Simulation summary

Q: What does PBEsol on HSE06 geometries give for a pair made of vanadium incorporated on the Si sublattice and H at an interstitial site in 4H-SiC (4H polytype, charge 0, spin 1, on the quasi-cubic site of Si, about Cs symmetry, nucleus: V with 1 H at 1.74 Å and 5 C at 1.97 to 2.54 Å, part of the defect and with the most spin) (remark: transition-metal guests' couplings missed their lab check; the orbital term is left out, and may be large)?
A: The isotropic ⁵¹V hyperfine coupling a is -91.7 MHz and the axial ⁵¹V hyperfine coupling b (A∥ = a + 2b) is 35.7 MHz.

Task: estimate the r2SCAN on HSE06 geometries result for Au on Si's site next to interstitial vanadium (V, which isn't a vacancy) in diamond cubic Si [Fd-3m] (charge +1, spin 1/2, about C2v symmetry, nucleus: V with 9 Si at 2.43 to 2.77 Å and 1 Au at 2.75 Å, part of the defect and with the most spin) (remark: transition-metal guests' couplings missed their lab check; the ground state is unsure; may be spin-contaminated; the orbital term is left out, and may be large).
Answer: isotropic ⁵¹V hyperfine coupling a -21.9 MHz and axial ⁵¹V hyperfine coupling b (A∥ = a + 2b) 20.2 MHz